With PBEsol+DMFT, we obtain for Ir2 Nb3 Ta3 (space group R32) a largest lasting moment of a d shell in the paramagnet of 0.026 μB, a largest instantaneous moment of a d shell of 1.712 μB and a mass enhancement of the quasiparticles of 1.046. With PBEsol+DMFT, we obtain for C1 Hf1 N3 Nb3 (space group P3m1) (constrained to the HfZr3CN3 lattice) a largest lasting moment of a d shell in the paramagnet of 0.089 μB, a largest instantaneous moment of a d shell of 1.634 μB and a mass enhancement of the quasiparticles of 1.064.